{"formula": "α-cristobalite SiO2(101) surface with 4.9 single silanol groups per nm²", "case": "C atom (in C3H9O4Si; bonded to 3 H and C) of the adsorbed product of the step O-SiHMe(OEt)* + O3 → O-SiMe(OEt)(OOOH)* (earlier: SiHMe(OEt)2 binds at O-H and loses OEt as EtOH), coverage 0.61 per nm²", "xc": "r2SCAN+rVV10", "remark": "the product may have lower forms", "bonded C–H distance [Å]": 1.09, "internuclear distance of the carbon-carbon bond [Å]": 1.51, "Δz above the uppermost heavy atom of the adsorbate-free surface [Å]": 1.9}